| Formula | System | Functional | Remark | Result |
|---|---|---|---|---|
| substitutional Co on the Ni site at the Σ5(210)[001] symmetric tilt grain boundary of CsCl-type NiAl | solute coverage 2.73 atoms/nm² | r2SCAN | the solute's site lies off the boundary plane | closest Co-Al approach 2.46 Å; closest Co-Ni approach 2.72 Å; QTAIM (Bader) atomic charge of the Co solute -1.73 e; segregation-induced normal expansion of the grain boundary, relative to the undecorated boundary 0.02 Å |
| Co substituting for Sc at the Σ3 (112)[1-10] symmetric tilt grain boundary of L1₂ Al3Sc | solute coverage 0.61 atoms/nm² | r2SCAN | - | closest Co-Al approach 2.42 Å; segregation-induced normal expansion of the grain boundary, relative to the undecorated boundary -0.09 Å |